First-principles data

Compound & Symmetry & Theory & Average nearest-neighbor distance around As (CN = 3) [angstrom] & Average nearest-neighbor distance around P (CN = 3) [angstrom] \\
\hline
V4C2As3P & Pm & rVV10 & 2.639 & 2.485 \\